DFT results

According to HSE, the (001) surface of NiSi3P4 in I-42m, no. 121 (top layer a half-occupied layer of NiSi, then 2 P, from the bulk band edges) has an IP of 4.81 eV.
At the r²SCAN+rVV10 with HSE06 band edges level, the point defect Ca(Mo) in molybdenite (MoS2) in P6_3/mmc, no. 194 (at the defect's most favorable μ limit) (remark: further charges may be stable) shows a formation energy at the VBM for charge state 0 of 4.99 eV, a formation energy at the VBM for charge state -1 of 5.26 eV and a formation energy at the VBM for charge state -2 of 6.00 eV.
At the r²SCAN level, the (211) surface of oxide argyrodite Li6O(PO4)Br (top layer Br (out of O2PBr), then Li, O and 2 Li, from the bulk band edges) shows an IP of 7.12 eV.
According to r²SCAN with HSE06 band edges, the point defect Cr(Li) in Li4InAsO6 in C2, no. 5 (at (0, 0.67, 0), Wyckoff 2a) has a PL band width W(300 K) for hole capture by the +1 state of 0.74 eV.
According to r²SCAN+rVV10 with HSE06 band edges, the point defect Li(i) in V2O3(SeO3)2 in P2_1/c, no. 14 (remark: further charges may be stable) has a ZPL energy for hole capture by the 0 charge state of 2.51 eV, a dFC (hole capture, initial charge state 0) of 0.58 eV, an average phonon energy for hole capture in charge state 0 of 90 meV, a lower bound to the Huang-Rhys S factor for hole capture at a centre in charge state 0 of 6.4, a ΔEb (classical, nonradiative hole capture, q = 0) of 1.61 eV and a luminescence band maximum for radiative capture of a hole by the defect with charge 0 of 1.93 eV.
According to r²SCAN, the (110) surface of CdGeAsP in I2_12_12_1, no. 24 (top layer P, then CdGe, from the bulk band edges) has an IP of 5.18 eV.
According to r²SCAN with HSE06 band edges, the point defect Sn(As) in Ti2Ru3As2 in R3m, no. 160 (Wyckoff 3a (0, 0, 0.25), at the chemical potential limit that most favors the defect) has a formation energy with the Fermi level at midgap of 0.41 eV.
According to r²SCAN+rVV10 with HSE06 band edges, the point defect Vac(Ge) in PdGeO4 in C2/m, no. 12 has a number of unpaired electrons (q = +2) of 0.00, a number of unpaired electrons (q = +1) of 1 and a number of unpaired electrons (q = -3) of 1.
At the r²SCAN with HSE06 band edges level, the point defect Vac(U) in Li4UO5 in I4/m, no. 87 shows a (−4/−5) charge transition level above the VBM of 3.28 eV, a (−4/−5) charge transition level below the CBM of 0.75 eV, a (−5/−6) charge transition level above the VBM of 3.72 eV and a (−5/−6) charge transition level below the CBM of 0.31 eV.
According to r²SCAN with HSE06 band edges, the point defect Co(Ca) in CaAu2O4 in I4_1/a, no. 88 has a (+1/0) charge transition level above the VBM of 1.07 eV and a (+1/0) charge transition level below the CBM of 2.28 eV.
At the r²SCAN level, the (110) surface of Zr3In in Pm-3m (ending in ZrIn over 2 Zr) shows an electron work function of 3.69 eV.
According to r²SCAN with HSE06 band edges, BaZnP2O7 in P-1, no. 2 (remark: only lower bounds) has a p-type limit of EF − EV of 1.16 eV.
At the HSE level, La(Hf)–La(Hf) in HfZrO4 in Pc, no. 7 (long-range-ordered alloy) (remark: the host may rearrange around La_Hf–La_Hf(0); La_Hf–La_Hf can rearrange into a lower defect) shows a total magnetic moment in charge state 0 of 0 μ_B.
At the r²SCAN level, the (001) surface of Ti5NbC5 in C2/m, no. 12 (top layer Ti, then TiC) shows an electron work function of 2.77 eV.
According to r²SCAN on a learned potential's paths, Ni migration by the vacancy mechanism in Ni3Cu in Pm-3m (path: the easiest) has a migration energy of 1.17 eV.
At the HSE level, Mg(Si)–Ti(Si) in 4H-SiC shows a binding energy for (Mg(Si)–Ti(Si)) (q = +1) formed from Mg(Si) (q = +1) + Ti(Si) (q = 0) (> 0 is attractive) of -0.05 eV, a binding energy for (Mg(Si)–Ti(Si)) (q = 0) formed from Mg(Si) (q = 0) + Ti(Si) (q = 0) (> 0 is attractive) of 0.10 eV, a binding energy for (Mg(Si)–Ti(Si)) (q = -1) formed from Mg(Si) (q = -1) + Ti(Si) (q = 0) (> 0 is attractive) of 0.16 eV and a binding energy for (Mg(Si)–Ti(Si)) (q = -2) formed from Mg(Si) (q = -2) + Ti(Si) (q = 0) (> 0 is attractive) of 0.21 eV.
According to r²SCAN with HSE06 band edges, the point defect Al(N) in Al3O3N in R-3m, no. 166 has a (+4/+2) charge transition level above the VBM of 3.38 eV, a (+4/+2) charge transition level below the CBM of 2.47 eV, a (+2/+1) charge transition level above the VBM of 4.16 eV, a (+2/+1) charge transition level below the CBM of 1.69 eV, a (+1/0) charge transition level above the VBM of 4.59 eV and a (+1/0) charge transition level below the CBM of 1.26 eV.
According to HSE, the point defect Co(Ta) in monoclinic LaTaO4 has a (+3/−1) charge transition level above the VBM of 1.09 eV, a (+3/−1) charge transition level below the CBM of 3.94 eV, a (−1/−2) charge transition level above the VBM of 1.29 eV, a (−1/−2) charge transition level below the CBM of 3.74 eV, a (−2/−3) charge transition level above the VBM of 2.50 eV and a (−2/−3) charge transition level below the CBM of 2.53 eV.
At the r²SCAN level, the (110) surface of double perovskite Ba2MgTeO6 (top layer 2 O, then Ba2MgTeO2) shows a surface formation energy of 1.25 J/m2.
At the r²SCAN with HSE06 band edges level, the point defect C(N) in Ca3AlN3 in P2_1/c, no. 14 (Wyck. 4e, frac. coords [0.26, 0.62, 0.53]) shows a (+1/0) charge transition level above the VBM of 0.92 eV, a (+1/0) charge transition level below the CBM of 2.72 eV, a (0/−1) charge transition level above the VBM of 1.71 eV and a (0/−1) charge transition level below the CBM of 1.93 eV.
According to r²SCAN, the (111) surface of perovskite LiNiH3 (top layer Ni, then LiH3) has an electron work function of 4.44 eV.
At the r²SCAN+rVV10 level, GaSiSe3 in P-31m shows a calculated band gap of the monolayer of 1.72 eV and a calculated monolayer direct band gap of 1.75 eV.
According to HSE, the (101) surface of AgCd2AlS4 in I-42m, no. 121 (top layer a half-occupied layer of Ag, then S, from the bulk band edges) has an IP of 6.66 eV.
According to r²SCAN with HSE06 band edges, the point defect Ta(i) in t-ZrO2 (remark: further charges may be stable) has a (+5/+3) charge transition level above the VBM of 3.40 eV, a (+5/+3) charge transition level below the CBM of 2.31 eV, a (+3/+1) charge transition level above the VBM of 3.61 eV and a (+3/+1) charge transition level below the CBM of 2.09 eV.